* Mg-Pt-Bi compound Mg8Pt2Bi3 in Cmmm, #65, (110) face, d_slab = 15.3 Å: BLYP work function φ 2.68 eV
* Fe-Pt-Pd compound Fe4Pt3Pd2 in C2/m, #12: vdW-DF-C09 computed VBM–CBM gap 0.00 eV